Task: estimate the HSE06+D3 result for rhombohedral Mg2TiN2F2 in R-3m.
Answer: HSE06 Raman efficiency of the most intense line above 50 cm⁻¹ 501.2 10⁻⁹ per cm and steradian, total Raman dS/dΩ (HSE06, non-LO modes with ω > 50 cm⁻¹) 1405.9 10⁻⁹ per cm and steradian, area of the dominant Raman line normalised to that of the whole spectrum, from the HSE06 hybrid functional 36 % and ω_max(Γ) in HSE06 without LO-TO splitting 754 cm^-1

Task: estimate the HSE06 hybrid DFT result for rhombohedral KCdBr3 in R-3.
Answer: HSE06 Raman efficiency of the most intense line above 50 cm⁻¹ 67.6 10⁻⁹ per cm and steradian, total Raman dS/dΩ (HSE06, non-LO modes with ω > 50 cm⁻¹) 178.0 10⁻⁹ per cm and steradian, area of the dominant Raman line normalised to that of the whole spectrum, from the HSE06 hybrid functional 38 % and ω_max(Γ) in HSE06 without LO-TO splitting 146 cm^-1

Q: What does HSE06+D3 give for Bi6O6TeBr4 in I4/mmm (remark: relaxed again to a c axis 11% shorter than its try's)?
A: The HSE06 Raman efficiency of the most intense line above 50 cm⁻¹ is 1157.0 10⁻⁹ per cm and steradian, the total Raman dS/dΩ (HSE06, non-LO modes with ω > 50 cm⁻¹) is 3539.1 10⁻⁹ per cm and steradian, the area of the dominant Raman line normalised to that of the whole spectrum, from the HSE06 hybrid functional is 33 % and the ω_max(Γ) in HSE06 without LO-TO splitting is 542 cm^-1.